DFT results

At the one-shot HSE06 on r2SCAN+rVV10 orbitals and geometries level, the 6-cation-layer rutile (P42/mnm) GeO2(110) slab in vacuum (2×1 cell, bare, doped with 2 Sc for Ge and 1 O vacancy per 36 Å² cell, dopants in the second cation layer) (remark: the same calculation in r2SCAN+rVV10 missed its lab check) shows a Sc dopant segregation energy from the center of the film (negative favors segregation) of -0.277 eV per Sc.
According to LDA on r2SCAN+rVV10 geometries, a freestanding ZrO2 membrane with (001) faces and 6 cation layers, derived from the monoclinic P21/c polymorph (2×1 cell, bare, doped with 2 Sc for Zr and 1 O vacancy per 54 Å² cell, dopants in the outermost cation layer) (remark: the same calculation in r2SCAN+rVV10 missed its lab check; the doped film is only metastable with the dopants in the middle; includes a rearrangement of a face with the dopants in the middle) has a Sc dopant segregation energy from the center of the film (negative favors segregation) of -0.758 eV per Sc.
At the LDA on r2SCAN+rVV10 geometries level, a free-standing (100) film of 6 cation layers cut from polar orthorhombic (Pca21) HfO2 (polar axis c, 1×2 cell, bare, doped with 2 Sc for Hf and 1 O vacancy per 51 Å² cell, dopants in the second cation layer) (remark: the same calculation in r2SCAN+rVV10 missed its lab check; the doped film is only metastable with the dopants in the middle; includes a rearrangement of a face with the dopants in the middle) shows a Sc dopant segregation energy from the center of the film (negative favors segregation) of -0.153 eV per Sc.
At the r2SCAN+rVV10 level, a freestanding AlN thin film with (0001) orientation and 7 cation layers derived from the wurtzite structure (P63mc) (2×2 cell, with 3 × (OH⁻ added on the positive face and H⁺ added on the negative face), doped with 1 Sc for Al per 33 Å² cell, dopants in the outermost cation layer at the polarization's positive face) (remark: this method missed its lab check; includes a lasting rearrangement of the host) shows a Sc dopant segregation energy from the center of the film (negative favors segregation) of -2.001 eV per Sc.